{"formula": "Co5MnTi4", "sg": "P4/mmm", "xc": "DFT-r2SCAN", "interband ε2 at 0.5 eV": 43, "interband ε2 at 0.75 eV": 23, "interband ε2 at 1 eV": 17, "interband ε2 at 1.25 eV": 17, "interband ε2 at 1.5 eV": 18, "interband ε2 at 2 eV": 21}
{"formula": "Ba2PtSn3", "sg": "Pmm2", "xc": "DFT-r2SCAN", "interband ε2 at 3 eV": 9.8, "interband ε2 at 5 eV": 6.4}